Calculations on Y2Si2O7 (P43212) with SevenNet-0+D3(BJ) (machine-learned potential) yield a bulk modulus K of 149 GPa. As measured, Y2Si2O7 (γ, P21/c) has a bulk modulus of 112 GPa (ceramic).
Calculations on the (10-11) surface of Ti2Au2C (R-3m) (7.9 Å film) with r²SCAN+SOC yield a work function φ of 3.75 eV.
With LDA, we obtain for the MgLaCu2Ga2 (11-20) surface (P-3m1) (t_film = 8.5 Å) an electronic density of states near the Fermi level (within about 0.2 eV) of 0.758 states/eV per atom.
Calculations on Al_Se (site 2 of 3) in HfSe3 (P21/m) (1 of 24 replaced) with r²SCAN+D3(BJ) yield a length of lattice vector a of 5.268 angstrom, a b-axis lattice constant of 3.724 angstrom, a lattice parameter c of 9.339 angstrom, a mean dopant–nearest-neighbour distance of 2.361 angstrom and a change in cell volume per atom of -2.988 %.
Calculations on In_Hf in SrHfO3 (Pnma) (1 of 8 replaced) with r²SCAN+D3(BJ) (remark: doubtful: it includes the strain energy of another functional's geometry) yield a substitution energy of 8.34 eV.
Calculations on the Ru3Co2 (10-10) surface (P-3m1) (t_film = 6.8 Å) with MACE-MPA-0 (machine-learned potential) yield a γ_surf of 2.45 J/m2.
Calculations on Hf2CrN3 (Immm) with HSE12s yield a magnetic moment per atom of 0.51 μ_B/atom.
Calculations on the (100) surface of MnNbO4 (I-4m2) (7.8 Å film) with AM05 (remark: doubtful: it includes the strain energy of another functional's geometry) yield a γ_surf of 0.59 J/m2.
Calculations on Gd_Hf in HfSi2 (C2/c) (1 of 10 replaced) with r2SCAN yield a substitution energy of 0.42 eV.
Calculations on the Pd5Ag3 (110) surface (Fmmm) (t_film = 9.1 Å) with PBEsol yield an electronic density of states near the Fermi level (within about 0.2 eV) of 0.899 states/eV per atom.
Calculations on SnGe4C2Si (I-4) with r2SCAN yield an average volume per atom of 17.5 Å^3/atom.
Calculations on the CoPt3 (11-20) surface (R-3m) (t_film = 13.6 Å) with PBEsol yield an average nearest-neighbor distance of 2.563 angstrom, a slab thickness between the outermost nuclei of 12.08 angstrom and a shortest interatomic distance of 2.392 angstrom.